formula & case & theory & remark & shortest iodine–oxygen distance, from the molecule to an inhibitor [angstrom] & vertical position of the precursor's Hf atom relative to the topmost non-hydrogen atom of the unperturbed layer, positive above [angstrom] & sum of the Bader net atomic charges over the adsorbed molecule [e] \\
\hline
clean ruthenium (0001) surface & HfI4 adsorbed on a full inhibitor layer of butanal (bound by butanal → C4H7O* + ½ H2; 3.8 per nm²), 1.57 nm² periodic slab model & r²SCAN+rVV10 & it binds more strongly between the inhibitors & 3.46 & 2.5 & 0.04 \\